First-principles data

With DFT (r2SCAN), we obtain for Pb8Cd2S5Te5 (Cm) an electron effective mass m* of 0.28 m₀.

Calculations on trigonal RuRhCo8 (P3m1, #156) with DFT-PBE yield a formation energy per atom of 0.1 eV/atom.